Computed values

formula	space group	functional	result	experiment
monoclinic GaTlF₄	C2/c	hybrid DFT (HSE06)	electronic permittivity 2.68; lowest optical vibration at Γ 2 cm⁻¹; highest vibration at Γ, with the longitudinal shift 614 cm⁻¹	-
tetragonal MgK₂Br₄	I4/mmm	DFT (r2SCAN)	electronic permittivity 2.75	-
chalcopyrite cadmium germanium phosphide	-	DFT (r2SCAN)	electronic permittivity 10.75	electronic permittivity 9.85 (chalcopyrite)
cubic IrAsTe	P2₁3	DFT (r2SCAN)	electronic permittivity 17.07; lowest optical vibration 105 cm⁻¹; highest vibration at Γ, with the longitudinal shift 256 cm⁻¹; largest principal refractive index 4.13; mean Born charge of Ir -4.49 e	-
hexagonal ThSrN₂	P6₃/mmc	DFT (r2SCAN)	electronic permittivity 6.88	-
monoclinic K₃BC₂N₂	Cm	DFT (r2SCAN)	electronic permittivity 3.20; lowest optical vibration at Γ 59 cm⁻¹; highest vibration at Γ, with the longitudinal shift 1959 cm⁻¹; total width of the hyperbolic ranges 279 cm⁻¹; lowest polar vibration 59 cm⁻¹	-
orthorhombic bismuth selenoiodide	Pnma	DFT (r2SCAN)	electronic permittivity 8.34	-
monoclinic NaScS₂O₈	C2/m	DFT (r2SCAN)	electronic permittivity 2.66	-
monoclinic CuC₄N₃	P2₁	DFT (r2SCAN)	electronic permittivity 3.93	-
LiAsSe2	Cc	DFT (r2SCAN)	electronic permittivity 9.45; lowest optical vibration at Γ 63 cm⁻¹; highest vibration at Γ, with the longitudinal shift 300 cm⁻¹	-
monoclinic SbS₂	C2/m	DFT (r2SCAN)	electronic permittivity 8.30	-
orthorhombic Sn₄CdK₂	Imm2	DFT (r2SCAN)	electronic permittivity 10.76	-